At the DFT-r2SCAN level, PrBi2O4Br [P4/mmm] shows a n(Pr 5d) per atom summed over filled states of 1.1, a normalized first moment of the occupied Pr 5d projected density of states about the VBM of -2.72 eV, a n(Bi 6s) per atom summed over filled states of 1.8, a normalized first moment of the occupied Bi 6s projected density of states about the VBM of -8.35 eV, a n(Bi 6p) per atom summed over filled states of 1.4 and a normalized first moment of the occupied Bi 6p projected density of states about the VBM of -3.29 eV. At the DFT-r2SCAN level, smithsonite (ZnCO<sub>3</sub>) shows a n(Zn 3d) per atom summed over filled states of 10, a normalized first moment of the occupied Zn 3d projected density of states about the VBM of -4.35 eV, a n(C 2p) per atom summed over filled states of 1.4, a normalized first moment of the occupied C 2p projected density of states about the VBM of -6.63 eV, a n(O 2p) per atom summed over filled states of 4.9 and a normalized first moment of the occupied O 2p projected density of states about the VBM of -3.87 eV. At the DFT-r2SCAN level, LaAgOS [P4/nmm] shows a n(O 2p) per atom summed over filled states of 4.7, a normalized first moment of the occupied O 2p projected density of states about the VBM of -2.69 eV, a n(S 3p) per atom summed over filled states of 4.9 and a normalized first moment of the occupied S 3p projected density of states about the VBM of -2.39 eV. At the r2SCAN+rVV10 level, Na2InSbCl6 [R3] shows a n(Cl 3p) per atom summed over filled states of 5.5 and a normalized first moment of the occupied Cl 3p projected density of states about the VBM of -2.80 eV.